Simulation summary

Compound	Space group	System	Theory	Remark	Work function [eV]
TiScSi	P4/nmm	(001) surface, film thickness 7.2 Å	WC	-	3.14
MgLa2	P4/mmm	(110) surface, 10.6 Å film	r²SCAN+SOC	-	3.05
InZnSr4	-	(110) film, ~8 Å thick	HSE06	-	2.84
Ir6Sc2B	Fm-3m	(111) surface, film thickness 4.6 Å	r²SCAN+SOC	-	4.83
Al4Cu2Ni3Pt	P3m1	(11-20) surface, film thickness 4.0 Å	PBEsol	-	4.66
Au2PdMg4	-	(0001) film, roughly 15 angstroms thick, using the ordered phase's crystallographic axes, outermost magnesium atoms replaced by silver	rMS-RPBEl	-	3.75
Ni3Si4	C2/m	(001) surface, film thickness 17.9 Å	HSE06	-	4.47
AgRhMg6	I4/mmm	(100) surface, film thickness 11.4 Å	HSE06	-	3.91
GaPdO2	R-3m	(11-20) surface, film thickness 8.8 Å	PBEsol	-	4.67
LaIrGe	-	(001) film, about 10 Å thick (on the ordered crystal's own axes), with Sc for the outermost La	LDA	-	4.39
TaS2	-	sheet	LDA	-	5.28
PdCrO4	Cmmm	(100) surface, 9.4 Å film	AM05	-	6.65
GaCo4Se8	F-43m	(001) surface, film thickness 5.0 Å	r²SCAN+rVV10	-	5.24
SrGe2As2	-	neutral Sr vacancy in a sheet, supercell of 35 atoms	PBEsol	doubtful	4.76
La7Sr	Immm	(100) surface, film thickness 9.2 Å	PBEsol	-	2.83
TaMoO4	I41md	(100) surface, 6.9 Å film	r2SCAN	-	4.89